Computed values

[r2SCAN+rVV10] O2 adsorbed on α-quartz SiO2(0001) with 9.7 F per nm², coverage 0.70 per nm², intact: d_min(O_ads···Si_surf), nonbonded = 3.39 Å, largest adsorption-induced change in O-O bond length = 0.000 Å